formula; symmetry; system; theory; remark; result
atomic Cl adsorbed on Si-terminated hexagonal MoSi2(10-11); -; -; rev-vdW-DF2; this method missed its lab check; "adsorbate binding energy (negative = attractive) -3.60 eV; E_form using HCl gas and H2 gas as references -1.32 eV"
the gas-phase ion-pair formation e⁻ + CrO2HEt → CrO2H⁻ + C2H5⁺ + e⁻; -; -; r2SCAN-D4//ωB97X-D3(BJ); "not checked against measurements; the double hybrid and the other functionals disagree"; thermodynamic threshold (T = 0 K) 7.97 eV
α-Al2O3; #167; Cl_O-Cl_O, defect charge of +2; DFT-r2SCAN; -; Bader partial charge q on one oxygen atom lying 4.4 Å from the defect center -1.67 e
As2Se3 in the amorphous state; -; reaction As-As + H2O → As-OH + H-As of one molecule with one As-As bond, at one 2.55 Å bond picked as typical, with the attacked As bonded to 2 Se and 1 As, and the leaving As to 2 Se and 1 As at angles of 101° and 103° to the bond; r2SCAN on r2SCAN+rVV10 geometries; "the same calculation in r2SCAN+rVV10 missed its lab check on reaction energies; a learned potential made the glass; the attacked bond doesn't fully break"; product-state energy with the free molecule plus empty glass as the zero of energy (negative = more stable) 1.31 eV
hydroxylated monoclinic HfO2(-111), with 2.3 terminal OH and 2.3 bridging OH per nm²; -; "reaction O-H* + O-HfCl3* → (O)2HfCl2* + HCl (later ligand exchange; following O-H* + HfCl4 → O-HfCl3* + HCl; the grafted Hf is bonded to two O and one OH of the surface), 1.31 nm² cell"; transition-state theory on ωB97M-V//r2SCAN+rVV10; "r2SCAN+rVV10 missed its lab check on barriers; the products lie above the transition state"; "log10 of the rate constant in s⁻¹ at 100 °C -7.5; log10 of the rate constant in s⁻¹ at 200 °C -3.0; log10 of the rate constant in s⁻¹ at 300 °C -0.1; log10 of the rate constant in s⁻¹ at 400 °C 2.0"
a-SiN:H ([H] = 20 at.%, cell composition Si44N62H26); -; reaction Si-N + H2O → Si-OH + H-N of one molecule with one Si-N bond, one bond chosen as representative, 1.8 Å long, coordination 4 N at the attacked Si and 3 Si at the leaving N, angles to the bond at that N 113° and 140°; rev-vdW-DF2 on r2SCAN+rVV10 geometries; "the same calculation in r2SCAN+rVV10 missed its lab check on reaction energies; the glass is a bond-switching model; the attacked bond doesn't fully break; includes a lasting rearrangement of the glass"; product-state energy with the free molecule plus empty glass as the zero of energy (negative = more stable) 1.38 eV
the gas-phase dissociative ionization e⁻ + ZrCl3(OiPr) → ZrCl2(OiPr) + Cl⁺ + 2 e⁻; -; -; ωB97M-V//ωB97X-D3(BJ); not checked against measurements; thermodynamic threshold (T = 0 K) 17.98 eV
Ru(0001) with one hcp-bound O atom per four top-layer Ru atoms (2×2 periodicity); -; Ti atom (bonded to 4 Cl, and to O and Ru of the surface) of intact adsorbed TiCl4, coverage 0.99 × 10¹⁴ cm⁻²; PBEsol ΔSCF on r2SCAN+rVV10 geometries; "not checked against measurements; partly dissociated, with a bond stretched by over 18%; at best metastable, as a reacted form is lower; a bond of the surface opens; less sure for a transition metal in a compound"; Ti 2p3/2 BE shift from Ti with 4 bonded Cl neighbors in TiCl4 vapor (WF of the adsorbate-free surface added) -3.97 eV